r2SCAN+D4 gives GeSiSe<sub>3</sub> in C2/m a net magnetic moment of 0.00 μB/atom.